Calculated properties

formula & symmetry & system & functional & remark & result \\
\hline
Mg₂PtAg₃O₆ & - & slab model of the (010) surface, about 14 Å thick ({11-20} on the underlying hexagonal axes), with Sr for the outermost Mg & r²SCAN & - & density of states within about 0.2 eV of the Fermi level 0.556 states/eV per atom \\
AgIn₂AsS₂ & #119 & Se_As defect, 1 in 5 & HSE & doubtful: it includes the strain energy of another functional's geometry & substitution energy 0.27 eV \\
Ba₂MoO₄ & #139 & - & CHGNet 0.3.0 (machine-learned potential) & - & volume 16.8 Å³ per atom \\
Y5Ir4Ni & P4/mmm & (110) surface, 7.1 Å film & GGA-PBEsol & - & density of states within about 0.2 eV of the Fermi level 0.597 states/eV per atom \\
NiAgCu5 & I4mm & (100) surface, 3.9 Å film & GGA-PBEsol & - & work function 4.47 eV \\
LaRhGeO & #129 & - & WC & - & density of states within about 0.2 eV of the Fermi level 0.279 states/eV per atom \\
Al8C3N4 & R-3m & In substituting for Al (next to 1 N), 1 in 24 & r²SCAN & - & substitution energy 2.95 eV \\
Nb5Te4 & I4/m & Ni substituting for Nb (7-fold site), 1 in 15 & GGA-PBEsol & - & substitution energy 0.30 eV \\
BeHg4Te5 & Cm & (010) surface, 8.9 Å film & GGA-PBEsol & - & surface energy 0.18 J/m² \\
Ba2AuSb & Fm-3m & - & PBE0-1/3 & - & bulk modulus 33 GPa \\
V₄Cr₃Ga & #123 & neutral Cr_Ga defect, 32-atom cell, from the pure elements & GGA-PBEsol & - & formation energy 0.21 eV \\
YPt₅Al₂(100) & #139 & 6.1 Å film & optB88-vdW & - & calculated band gap 0.00 eV \\
CdHgTe₂ & #6 & neutral V_Cd defect (site 1 of 3), 24-atom cell, from the pure elements & GGA-PBEsol & - & formation energy 2.18 eV \\
La2Pd4CuGa3 & P-4m2 & neutral Pd vacancy (site 3 of 3), 30-atom cell & HSE & - & density of states within about 0.4 eV of the Fermi level 0.528 states/eV per atom \\
Ir₂RhAl₈(001) & #71 & 17.1 Å film & HSE12s & - & work function 4.76 eV \\
Li₂BaMnV₂O₈ & #147 & neutral v_O defect (4-fold site), 42-atom cell & LDA & - & calculated widest gap near the Fermi level 0.651 eV; calculated gap between filled and empty levels 0.651 eV \\
Sc₄AgZn₂In & #166 & Ga_Zn defect, 1 in 8 & HSE & - & density of states within about 0.4 eV of the Fermi level 0.533 states/eV per atom \\
La₅AuSn₂ & #55 & - & GGA-PBEsol & - & bulk modulus 51 GPa \\
In5N2AsSb2 & Cm & (010) surface, 4.0 Å film & r²SCAN & - & surface energy 0.36 J/m² \\
Zr₅In₃(110) & #69 & 7.6 Å film & r²SCAN & - & work function 4.17 eV \\
LaY₅As₆(010) & #12 & 18.5 Å film & optB88-vdW & - & density of states within about 0.2 eV of the Fermi level 0.222 states/eV per atom \\
HfTiS₄ & #4 & - & HSE12 & - & calculated band gap 1.39 eV \\
Zr₂Si (dizirconium silicide) & #139 & (100) face, 9.7 Å film & r²SCAN & - & surface energy 1.94 J/m² \\
LaScCu4 & P6/mmm & (10-10) surface, 14.6 Å film & r²SCAN & - & mean distance to the nearest neighbour 2.577 Å; distance between the film's outermost nuclei 13.21 Å; shortest distance between two atoms 2.376 Å \\
TiRuFeGe & #216 & neutral V_Ge defect, 32-atom cell & r²SCAN & doubtful & mean outward shift of the defect site's first shell of neighbours -0.053 Å; largest shift of a host atom 0.071 Å \\
Mg₆Ir₂Rh & - & slab model of the (0001) surface, about 8 Å thick (on the ordered crystal's own axes), with Ag for the outermost Mg & GGA-PBEsol & - & work function 4.29 eV \\
CaY₄Pt₅ & - & slab model of the (101) surface, about 10 Å thick ({510} on the underlying cubic axes), with Au for the outermost Pt & GGA-PBEsol & - & density of states within about 0.2 eV of the Fermi level 0.580 states/eV per atom \\
LaRhGa₄SiGe & #99 & - & HSE & - & density of states within about 0.4 eV of the Fermi level 0.265 states/eV per atom; shear modulus (Hill average) 37.65 GPa; Young's modulus (Hill average) 100.0 GPa; highest zone-centre vibration of the computed cell 383.9 cm⁻¹; energy of mixing from LaRhGa4Si2 and LaRhGa4Ge2 in the P4/mmm structure -0.370 meV/atom; Poisson's ratio (Hill average) 0.328 \\
In₃AlAsSb₃ & #38 & Si_Al defect, 1 in 4 & GGA-PBEsol & doubtful: it includes the strain energy of another functional's geometry & substitution energy 1.22 eV \\
RuIr₅(110) & #123 & 3.8 Å film & r²SCAN & - & density of states within about 0.2 eV of the Fermi level 1.826 states/eV per atom \\
TaBSe & #166 & - & optB86b-vdW & - & density of states within about 0.4 eV of the Fermi level 0.201 states/eV per atom \\
Ta₃O₇F(010) & #65 & 5.3 Å film & EV93 & - & electron affinity 2.84 eV \\